Computed values

Crystal; Space group; Functional; G [GPa]; Young modulus [GPa]
CaPtAl₂; Cmcm; r2SCAN meta-GGA; 46; 112
Rb₃(SeH)Se; P2₁/c; r2SCAN+rVV10; 6; 16
Y₄TiSi₂O₉F₆; Cmcm; r2SCAN+rVV10; 62; 161
PtSnSi; F4̄3m; r2SCAN meta-GGA; 19; 53
RbCuIn₆; P4/mmm; r2SCAN meta-GGA; 20; 51
ordered Zr₀.₉₃₇₅Ti₀.₀₆₂₅O₂; P1; r2SCAN meta-GGA; 88; 228
Ra2Mg(PO4)2; P21/c; r2SCAN meta-GGA; 31; 80
HoAgSe₂; P2₁2₁2₁; r2SCAN+rVV10; 26; 68
Co₂Ir; P6₃/mmc; r2SCAN meta-GGA; 117; 305
Zr36Ge17BiN18; P-6m2; r2SCAN meta-GGA; 78; 202
CaB2C6; Cmmm; r2SCAN meta-GGA; 84; 210
GdCo₄Sn₆; I4̄2m; r2SCAN meta-GGA; 56; 143
Ca₂Zn₅Si; Amm2; r2SCAN meta-GGA; 28; 74
LuRhO₃ perovskite; -; r2SCAN meta-GGA; 77; 206
La₂O₂(CO₃); C2/c; r2SCAN meta-GGA; 49; 130
MnCo₆Al₅; P3̄m1; r2SCAN meta-GGA; 112; 280